Simulation summary

- Ca2ZnAl3 [R-3m]: PBEsol c-axis resistivity–mean free path product 11.77 10⁻¹⁶ Ω m²
- AgPtCd$_{2}$ [#123]: r²SCAN c-axis resistivity–mean free path product 16.46 10⁻¹⁶ Ω m²